Simulation summary

Oxygen-site nitrogen (N_O) (next to 2 Mn and 1 W) in orthorhombic HfMn2O8W (Cmmm, No. 65) (1 of 16 replaced) was studied in DFT (PBEsol) (remark: not the ground state), where its ΔE_sub equals 2.88 eV. Within DFT (PBEsol), fluorine-site sulfur (S_F) (6-fold site) in tetragonal F7NiRb3 (P4/mbm, No. 127) (1 of 28 replaced) (remark: doubtful: two programs disagree under PBEsol) is found to have a max. atomic spin moment ms of 1.186 μB. Within PBEsol+DMFT, orthorhombic As2Cr (Pnn2, No. 34) is found to have a largest lasting magnetic moment of any d shell in the paramagnetic regime of 2.637 μB and a largest instantaneous d-electron local moment of 3.011 μB. The (11-20) surface of rhombohedral N2YZr (R-3m, No. 166) (t_film = 13.2 Å) was studied in r2SCAN meta-GGA, where its calculated energy gap equals 0.00 eV. AuAgBiSe3 (P21/m) was studied in DFT (PBEsol), where its calculated energy gap equals 0.00 eV. triclinic Br2Pb3Se2 (P-1, No. 2) was studied in optPBE-vdW, where its hole conductivity effective mass (directional harmonic mean) equals 0.416 m0. Within r2SCAN meta-GGA, a neutral Al-on-P antisite (site 3 of 7) in In4Ga2AlP7 (Cm) (42-atom cell) is found to have a mean outward displacement of first-shell atoms from the defect site of 0.100 angstrom and a largest host-atom relaxation distance of 0.144 angstrom. Within r2SCAN meta-GGA, triclinic Al3Ga5N4P4 (P1, No. 1) (remark: doubtful) is found to have an electron effective mass m* of 0.22 m0. A neutral copper-on-rhodium antisite defect (Cu_Rh) in monoclinic Al8CuRh2 (C2/m, No. 12) (33-atom simulation cell, with respect to the elemental phases) was studied in DFT (PBEsol), where its formation energy E_f equals 1.90 eV. Within DFT (PBEsol), triclinic Ca3RhZn3 (P-1, No. 2) is found to have a DOS within ~0.4 eV of EF of 0.600 states/eV per atom. Within HSEsol, a (100)-oriented film of Al4MgY (thickness ≈ 9 Å, indexed as {11-20} in the underlying hexagonal cell, Zn substituted for the outermost Mg) (remark: doubtful) is found to have a DOS within ~0.2 eV of EF of 0.339 states/eV per atom. The (11-20) surface of trigonal Ba2HN (P-3m1, No. 164) (t_film = 5.8 Å) was studied in DFT-LDA, where its CBM depth below vacuum equals 1.62 eV. Within DFT (PBEsol), BaSrBi4O12 (C2/m) is found to have an electron effective mass m* of 0.41 m0. Within HSE06 hybrid DFT, the (10-10) surface of trigonal Pb3S2Se4Sn3 (P-3m1, No. 164) (t_film = 10.9 Å) is found to have a calculated energy gap of 0.86 eV. Within HSE06 hybrid DFT, the neutral argon interstitial (Ar_i) in rhombohedral CrF6Hg (R-3, No. 148) (32 atoms/cell) is found to have a calculated energy separation between the highest filled and lowest empty states of 2.852 eV, a cell spin magnetic moment of 8 μB and a max. atomic spin moment ms of 1.723 μB. Gold-site mercury (Hg_Au) in fischesserite (Ag3AuSe2) (1 of 4 replaced) was studied in TPSS (remark: doubtful: it includes the strain energy of another functional's geometry), where its ΔE_sub equals 0.41 eV. The (100) surface of Mn2Fe3Ni2 (C2/m) (14.8 Å film) was studied in SCAN+rVV10 (remark: not the ground state; doubtful), where its work function equals 4.60 eV. Within DFT (PBEsol), monoclinic Ag2Al3AuLa12Zn6 (C2/m, No. 12) is found to have a calculated energy gap of 0.00 eV. tetragonal Au2NiZn3 (P4/mmm, No. 123) was studied in PET-OMat-S (machine-learned potential), where its elastic stiffness c44 equals 46.97 GPa and its Poisson's ratio (Voigt–Reuss–Hill average) equals 0.403. The (010) surface of orthorhombic N5TiVZr3 (Imm2, No. 44) (t_film = 4.4 Å) was studied in PBEsol+DMFT (remark: not the ground state), where its largest lasting magnetic moment of any d shell in the paramagnetic regime equals 2.175 μB and its largest instantaneous d-electron local moment equals 2.578 μB. A neutral Ga-on-As antisite in Ga4P2AsSb (Pm) (32-atom cell, from the pure elements) was studied in DFT (PBEsol) (remark: doubtful), where its formation energy E_f equals 1.39 eV. The (11-20) surface of BaScIrO6 (P312) (10.6 Å film) was studied in DFT (PBEsol), where its CBM depth below vacuum equals 5.70 eV. Within DFT (PBEsol), hexagonal Ni2SbSc (P6_3/mmc, No. 194) is found to have a V/N of 15.4 Å³ per atom. Within HISS, the (100) surface of tetragonal AgIn4 (I4/m, No. 87) (t_film = 3.4 Å) is found to have a calculated energy gap of 0.00 eV.